Calculated properties

- beta-Ti3Au (space group Pm-3n, #223), (001) biaxial strain, ε_∥ = +1.6%, ε_⊥ = 0: EAM (force field) lowest optical phonon at the zone centre (negative if imaginary) 51.02 cm⁻¹
- AlB2-type VB2 (space group P6/mmm): r²SCAN lowest optical phonon at the zone centre (negative if imaginary) 464.8 cm⁻¹
- hexagonal MoSSe (space group P-6m2, #187), biaxially strained by +0.75% in the (0001) plane: GFN1-xTB (tight binding) (remark: doubtful: it relaxed to a cell whose proportions differ from the given one's by over 8%) lowest optical phonon at the zone centre (negative if imaginary) 17.32 cm⁻¹
- cubic AuAgMg2 (space group Fm-3m, #225): GGA-PBE lowest optical phonon at the zone centre (negative if imaginary) 74.55 cm⁻¹